We ran HSE06 hybrid DFT on a (010) film of IrCo (about 8 Å thick ({0001} on the underlying hexagonal axes), with Ni for the outermost Co) and found that its magnetic moment is 1.04 μB/atom.
We ran DFT-LDA on the (100) surface of UCoAs2 [P4/nmm] (7.8 Å film) and found that its magnetic moment is 0.35 μB/atom.
When a slab cut parallel to the (001) plane of Al₁₂Cr (about 8 Å thick, with Ga for the outermost Al) is calculated with rMS-RPBEl (remark: doubtful), the magnetic moment is 0.09 μB/atom.
When a (110)-oriented Zn₃FeSc₄ surface [P4/mmm] (9.1 Å film) is calculated with r2SCAN meta-GGA, the magnetic moment is 0.10 μB/atom.